First-principles data

RbGeO6I (P312), (11-20) surface, 5.1 Å film; DFT-HSE06; calculated Eg (direct) 3.184 eV
tetragonal perovskite potassium manganese trifluoride (I4/mcm, tetragonal); DFT-PBEsol (remark: not the ground state); formation energy per atom -2.53 eV/atom
Zr-Au-Ga compound ZrAuGa (P6_3mc, hexagonal); DFT-HSE06; calculated band gap 0.00 eV
lanthanum tin oxide (LaSnO) (P4/nmm, tetragonal), (100) face, 6.1 Å film; DFT-PBEsol; density of states within about 0.2 eV of the Fermi energy 0.189 states/eV per atom